Computed values

Cd<sub>4</sub>Cl<sub>4</sub>S<sub>4</sub>Si (space group F-43m); r²SCAN+rVV10; formation energy per atom -1.01 eV/atom
vanadium disulfide (VS<sub>2</sub>) (space group P3); r²SCAN+rVV10; E<sub>exfol</sub> 17.8 meV/Å^2
LaN<sub>2</sub>Sb (space group Cc); r2SCAN; calculated density 6.59 g/cc; decomposition energy ΔE<sub>d</sub> (compound minus competing phases) 142 meV atom⁻¹; energy of cohesion 4.66 eV/atom
CaHf<sub>15</sub>O<sub>31</sub> (space group P1); r2SCAN; K<sub>0</sub> 187 GPa
Hf<sub>4</sub>N<sub>5</sub>Ta (space group I4/m); r2SCAN; theoretical E<sub>g</sub> 0.00 eV
Fe<sub>26</sub>Pt<sub>3</sub> (space group I4/mmm); r2SCAN; cell volume per atom 12.2 Å³ per atom
MoN<sub>4</sub>Si<sub>2</sub> (space group R3m); r²SCAN+rVV10; formation energy per atom -1.14 eV/atom
O<sub>6</sub>OsRa<sub>2</sub> (space group Fm-3m); r2SCAN; cell volume per atom 16.5 Å³ per atom